crystal	symmetry	case	functional	remark	result
columbium	Im-3m	Ag solute substituting for Nb at the 71° mixed dislocation with Burgers vector 1/2⟨111⟩, b = 1/2⟨111⟩, ξ ∥ ⟨111⟩, (110) glide plane, defect repeated periodically every 8.5 Å along the line	PBEsol	-	Ag nearest-neighbour distance at the dislocation core 2.64 Å; q_Löwdin(Ag) at the dislocation core 0.62 e; separation between the most favourable binding site and the centre of the dislocation core 1.5 Å; Voronoi excess volume of its most favourable core site before segregation -4.1 %
additional silver atom in the amorphous La<sub>2</sub>O<sub>3</sub> matrix	-	charge state q = +1, lowest-energy site per supercell, averaged over supercells	r2SCAN	this method missed its lab check; a learned potential made the glass	shortest interatomic distance from Ag 2.14 Å